Simulation summary

clean Cu(111) surface, surface Cu atom (bonded to 9 Cu, and to I of the adsorbate; level with the adsorbate-free surface's top heavy atom; one of 4 alike) beside intact adsorbed SiH2I2, coverage = 1.14/nm2 by r²SCAN ΔSCF on r²SCAN+rVV10 geometries (remark: its lab check passed, but had no case like this; partly dissociated, with a bond stretched by over 18%; at best metastable, as a reacted form is lower) → core-level Cu 2p3/2 binding energy (from the Fermi level, calibrated to one measured line) 932.72 eV, core-level Cu 2p3/2 binding-energy shift (relative to the substrate's own line) -0.08 eV, initial-state part of the Cu 2p3/2 shift (relative to the substrate's own line) -0.21 eV, final-state (screening) part of the Cu 2p3/2 shift (relative to the substrate's own line) 0.13 eV